First-principles data

BiNaSSe(11-20) surface in No. 160, d$_{slab}$ = 6.1 Å; PBEsol; surface energy per unit area: 0.64 J/m2
Hf3Ge2 in P4/mbm, (100) surface, 7.1 Å film; PBE; density of electronic states g(E) within roughly 0.2 eV on either side of the Fermi level: 1.017 states/eV per atom
CsRbBi2F8 in P2/m; PBEsol; crystallographic density D$_x$: 5.778 g/cm^3; mean nearest-neighbour distance: 2.404 angstrom; unit-cell edge length a: 7.244 angstrom; b lattice parameter: 4.174 angstrom; unit-cell parameter c: 7.876 angstrom; conventional unit-cell parameter β: 107.9 degrees
wurtzite CdTe in P63mc, (11-20) surface, 11.5 Å film; SCAN; E$_{vac}$ − E$_{CBM}$: 3.74 eV [expt.: CdTe (F-43m): electron affinity 4.28 eV (p-type)]